crystal & symmetry & theory & result & measured \\
\hline
ZrPd & P4/nmm & DFT (PBEsol) & density 9.06 g/cm3; N(E$_{F}$) 0.77 per eV per atom & - \\
Zn2P2S6 & C2/m & optB86b-vdW & density 3.22 g/cm3; formation energy ΔE$_{cp}$ relative to the most competing phases 1 meV/atom & density 3.18 g/cm³ (monoclinic) \\